Computed values

| crystal | symmetry | method | remark | mixing enthalpy with respect to P2/m ZrVMo₂N₄ and P2/m TiVMo₂N₄ [meV per atom] |
|---|---|---|---|---|
| monoclinic ZrTiV₂Mo₄N₈ | C2/m, no. 12 | vdW-DF3-opt1 | doubtful: it includes the strain energy of another functional's geometry | 6.110 |